Computed values

compound & space group & case & theory & remark & highest Γ-point phonon frequency [1/cm] \\
\hline
Al2B3N5 & R3m & at 10 GPa & DFT-r2SCAN & without LO-TO splitting & 1258 \\